Computed values

PET-OMat-S (machine-learned potential) run on HfCo6Sn [P4/mmm] finished: elastic constant C44 = 95.72 GPa, Poisson's ratio (Hill average) = 0.338
GGA-PBEsol run on Cl6IRb [R-3m] (remark: doubtful: two programs disagree under PBEsol) finished: volume = 31 Å³/atom
r²SCAN run on Co7Mo [P-6m2] (remark: doubtful) finished: elastic constant C13 = 134.9 GPa, elastic constant C33 = 256.0 GPa, elastic constant C44 = 91.20 GPa, largest spin moment on one atom = 2.018 μB, orbital moment of the most magnetic element = 0.072 μB, Poisson's ratio (Hill average) = 0.321
GGA-PBEsol run on HfO6PtSr2 [Fm-3m] finished: volume = 13 Å³/atom
MS0 run on Ge2HfPt2 [I4/mmm] finished: volume = 17 Å³/atom
DFT-LDA run on Cl6Cr [P-31m] finished: density of states within about 0.2 eV of the Fermi level = 0.804 states/eV per atom, spin polarisation near the Fermi level = 50.91 %, largest spin moment on one atom = 0.859 μB
PET-OMat-S (machine-learned potential) run on CeP2Ru2 [I4/mmm] finished: volume = 16 Å³/atom
MACE-MPA-0 (machine-learned potential) run on Mn2ScSn2 [I4/mmm] (remark: not the ground state) finished: volume = 20 Å³/atom
SOGGA run on Co2CuMo4Ni [Pmm2] finished: density of states within about 0.4 eV of the Fermi level = 0.853 states/eV per atom
MGGAC run on HfOZr2 [C2], P = 12 GPa finished: density of states within about 0.2 eV of the Fermi level = 0.481 states/eV per atom
PBEsol+U run on fluorite-type americium dioxide (remark: doubtful) finished: density of states within about 0.2 eV of the Fermi level = 0.561 states/eV per atom, mean Fermi velocity = 3.119 10⁵ m/s, spin polarisation near the Fermi level = 100 %
HSE run on CrB3 [R-3m] finished: density of states within about 0.2 eV of the Fermi level = 0.229 states/eV per atom